Crystal  Symmetry  Method  Largest atomic magnetic moment [μB]  Magnetic polarization J [T]  Magnitude of the spin polarization at the Fermi level [%]  Energy of the lowest non-ferromagnetic order relative to the ferromagnetic state [meV per magnetic atom]
TaCuZn  Imma  DFT (PBE)  0.22  0.10  52  4